Simulation summary

At the RPBE level, the carbon interstitial complexed with a silicon vacancy defect in PdSi in Pnma, #62 (remark: not checked against measurements; a lower pair with a displaced host atom isn't counted; only metastable, as the same atoms are lower as a pair) shows an E_f − E_f,min for C sites, Pd-rich limit bounded by zero native defect formation energy of 0.21 eV, an E_f − E_f,min for C sites, Si-rich limit bounded by zero native defect formation energy of 2.90 eV and a ΔEf relative to the most stable C site (midpoint chemical potentials) of 1.56 eV.